Calculated properties

formula	symmetry	theory	result
ThCe$_2$La$_3$P$_6$	C2/m	r2SCAN+rVV10	Ce spin moment magnitude (with SOC) 0.86 Bohr magnetons; total spin mag. moment incl. SO coupling 1.76 μB per formula unit
InRhMg$_6$	R-3m	DFT (r2SCAN)	small-sphere absorption in water over the 400–700 nm range 13 μm²/μm³; small-sphere absorption in water over the 700–1350 nm range 3.8 μm²/μm³
ZnPt$_2$RhSc$_4$	R-3m	DFT (r2SCAN)	elastic constant C$_{11}$ 203 GPa; elastic constant C$_{12}$ 99.1 GPa; elastic constant C$_{13}$ 93.0 GPa; elastic constant C$_{33}$ 203 GPa; elastic constant C$_{44}$ 51.0 GPa; elastic constant C$_{14}$ -4.6 GPa
InTi$_4$C$_3$	P6$_3$/mmc	DFT (r2SCAN)	plasma frequency ω$_p$ 2.96 eV; rms Fermi velocity ⟨v_F²⟩^(1/2) 4.00 ×10⁵ m/s; λ × ρ$_0$ 23.0 ×10⁻¹⁶ Ω m²; minimum plasma energy ħω_p 1.75 eV; highest plasma frequency ω$_p$ in any direction 3.41 eV; ρλ product along the best axis 17.7 ×10⁻¹⁶ Ω m²
ZrIrZn	Cmcm	DFT (r2SCAN)	4d-projected electron count per Zr site in the occupied bands 3.1; DOS-weighted average of E − E$_F$ over occupied Zr 4d states -2.60 eV; 5d-projected electron count per Ir site in the occupied bands 8.1; DOS-weighted average of E − E$_F$ over occupied Ir 5d states -3.03 eV; 3d-projected electron count per Zn site in the occupied bands 9.9; DOS-weighted average of E − E$_F$ over occupied Zn 3d states -7.53 eV
SnCr$_2$KO$_8$	P1	r2SCAN+U shifted to the HSE06 gap	long-wavelength limit of the optical refractive index n$_∞$ 2.10; electronic dielectric constant 4.39; n at 589 nm 2.25; static electronic birefringence 0.171; birefringence (λ = 589 nm) 1.516; E$_{onset}$ (direct absorption, α = 1/μm) 1.87 eV
Bi$_5$SnSr$_8$	I-4	r2SCAN+rVV10	6p-projected electron count per Bi site in the occupied bands 4.8; DOS-weighted average of E − E$_F$ over occupied Bi 6p states -1.20 eV
CaRh2In2	P4/mbm	DFT (r2SCAN)	density of states at the Fermi level 0.34 per eV per atom
weberite Ca$_2$Sb$_2$O$_7$	-	DFT (r2SCAN)	average atomic basin volume of calcium from Bader analysis 12.1 Å^3; average atomic basin volume of antimony from Bader analysis 8.9 Å^3; average atomic basin volume of oxygen from Bader analysis 14.0 Å^3
AuIn3Ga3Ge2	P-62m	DFT (r2SCAN)	volume 20.8 A^3/atom
Ti4C2ON	R-3m	DFT (r2SCAN)	average atomic basin volume of titanium from Bader analysis 7.9 Å^3; average atomic basin volume of carbon from Bader analysis 12.2 Å^3; average atomic basin volume of oxygen from Bader analysis 11.4 Å^3; average atomic basin volume of nitrogen from Bader analysis 11.6 Å^3
CaAcOsO6	P312	DFT (r2SCAN)	V$_{zz}$(Ca) 2.17 ×10²¹ V/m²; asymmetry parameter of the electric field gradient at Ca 0.00; modulus of the calcium nuclear quadrupole coupling e²Qq/h 2.14 MHz; highest ν$_{NQR}$(Ca) 0.459 MHz; V$_{zz}$(Ac) -9.85 ×10²¹ V/m²; asymmetry parameter of the electric field gradient at Ac 0.00